Computed values

MgTa2O6 [No. 136], gold replacing magnesium, substituted fraction x = 1/4; DFT (r2SCAN); total spin magnetic moment of the cell: 1 μ_B; maximum atom-resolved spin moment: 0.535 μ_B
SrYF5 [No. 15], cadmium replacing yttrium, substituted fraction x = 1/4; r2SCAN+rVV10; total spin magnetic moment of the cell: 1 μ_B; maximum atom-resolved spin moment: 0.465 μ_B
Ga7AlAs8 [No. 8], neutral vacant arsenic site (site 8 of 8), 48-site supercell; PBE0 (remark: doubtful); total spin magnetic moment of the cell: 0.500 μ_B; maximum atom-resolved spin moment: 0.072 μ_B
Rb2CrH5 [No. 123], neutral vacant chromium site, 32-site supercell; TM (remark: not the ground state); total spin magnetic moment of the cell: 9.932 μ_B; maximum atom-resolved spin moment: 3.382 μ_B
V2CS [No. 194], chromium replacing vanadium, substituted fraction x = 1/16; DFT (PBEsol) (remark: doubtful); total spin magnetic moment of the cell: 1.032 μ_B
AgNCO [No. 148], cobalt replacing silver, substituted fraction x = 1/6; vdW-DF-cx; total spin magnetic moment of the cell: 2 μ_B; maximum atom-resolved spin moment: 1.900 μ_B
thortveitite-type Sc2Ge2O7 [No. 12], lithium replacing germanium, x_Li = 12.5%; optB88-vdW; total spin magnetic moment of the cell: 3 μ_B; maximum atom-resolved spin moment: 0.527 μ_B
In6ReO12 [No. 148], neutral vacant oxygen site (4-fold site), 38-site supercell; EV93; total spin magnetic moment of the cell: 1.999 μ_B; maximum atom-resolved spin moment: 0.803 μ_B
Li2BaNb2O7 [I4/mmm], neutral Nb interstitial, 24-atom cell; MVS (remark: doubtful); total spin magnetic moment of the cell: 0.128 μ_B; maximum atom-resolved spin moment: 0.060 μ_B
Cd5Hg2S6Se [No. 44], manganese replacing cadmium (site 3 of 5), substituted fraction x = 1/10; DFT (r2SCAN); total spin magnetic moment of the cell: 5 μ_B; maximum atom-resolved spin moment: 4.377 μ_B
Ca9Sn3O2 [P-3m1], Ga substituting for Sn (site 2 of 2), 1 in 6; r2SCAN+rVV10; total spin magnetic moment of the cell: 1 μ_B; maximum atom-resolved spin moment: 0.107 μ_B
PbCO2Cl [No. 12], phosphorus replacing carbon, substituted fraction x = 1/8; DFT (PBEsol); total spin magnetic moment of the cell: 1 μ_B
Mg2SiO4 [Fd-3m], Mo substituting for Mg, 1 in 16; MS1; total spin magnetic moment of the cell: 1.999 μ_B; maximum atom-resolved spin moment: 1.650 μ_B
B2 MnPd [Pm-3m], Fe substituting for Mn, 1 in 16; DFT (PBEsol) (remark: doubtful); total spin magnetic moment of the cell: 0.910 μ_B
BaCrSeO6 [C2], neutral O vacancy (site 3 of 3), 27-atom cell; PBEsol+U; total spin magnetic moment of the cell: 4 μ_B; maximum atom-resolved spin moment: 2.013 μ_B
Na2ZrTeO6 [R-3], V substituting for Zr, 1 in 4; DFT (r2SCAN); total spin magnetic moment of the cell: 1 μ_B; maximum atom-resolved spin moment: 1.040 μ_B